Calculated properties

We ran PBE on MnWO₄ [Cmmm] and found that its density of electronic states g(E) within roughly 0.2 eV on either side of the Fermi level is 0.281 states/eV per atom, its spin polarization around the Fermi energy is 51.24 %, its maximum local spin moment is 3.528 Bohr magnetons, its GH is 73.45 GPa and its Hill Young's modulus EH is 184.8 GPa. As measured, MnWO4 (P2/c) has an ordered moment of 4.42 μB (for Mn).
We ran B3LYP on MoWSSe₃ [P3m1] (+1% uniaxial strain along [11-20]) and found that its theoretical Eg (direct) is 1.825 eV.
We ran PET-OMat-S (machine-learned potential) on PdCoFe₂ [Pmmm] and found that its GH is 49.58 GPa, its Hill Young's modulus EH is 135.7 GPa, its ν_VRH is 0.369, its longitudinal sound velocity vl (polycrystalline) is 5.142 km/s, its speed of sound (shear waves, polycrystal) is 2.345 km/s and its ΘD (elastic) is 336.8 K.
When BeS₂ [Cccm] (+3% biaxial strain in the (001) plane) is calculated with PBEsol (remark: doubtful), the static relative permittivity is 8.4.
We ran PBE on a two-dimensional structure of WNbS₄ (+1.5% biaxial strain in its plane) and found that its ⟨dNN⟩ is 2.441 Å, its out-of-plane distance between the outermost atoms is 3.103 Å, its minimum distance from Nb to its nearest neighbors is 2.472 Å and its maximum first-shell bond length around niobium is 2.504 Å.
We ran PBE on Na3ZnYSe4 [P-43m] (remark: doubtful) and found that its harmonic average of the effective mass of holes over crystal directions is 1.420 m_0.
When AgAuO₈Cl₂ [R3m] is calculated with MACE-MPA-0+D3(BJ) (machine-learned potential) (remark: without LO-TO splitting), the ω_max(Γ) is 1171 cm-1.
We ran PBE on In₃P₂Sb [I4̄m2] and found that its volumetric mass density is 4.956 g/cm3, its ⟨dNN⟩ is 2.646 Å, its cell parameter a is 4.376 Å, its lattice parameter c is 18.48 Å and its mean distance d_avg of the 4 nearest atoms from the P site is 2.614 Å.
We ran WC on PbMg₂Ba [P4/mmm] and found that its theoretical band-gap energy is 0.00 eV.
We ran r²SCAN on ScGaMgO4 [R3m] and found that its electron band mass is 0.44 m_0.
When ZnMg₂O₃ [C2/m] (-3% biaxial strain in the (001) plane) is calculated with PBE+D3(BJ), the electron band mass is 0.31 m_0.
When ordered Ge₀.₂₅Si₀.₇₅ [R3m] (+1.5% biaxial strain in the (0001) plane, other dimensions held) is calculated with SevenNet-l3i5 (machine-learned potential), the lowest q = 0 optical phonon frequency ν_opt (minus sign if imaginary) is 114.0 cm-1.